Na2PbI4 [Cmmm], Li on Pb's site; r²SCAN+rVV10 with HSE06 band edges (remark: further charges may be stable); emission width at 300 K (electron capture at charge 0): 0.56 eV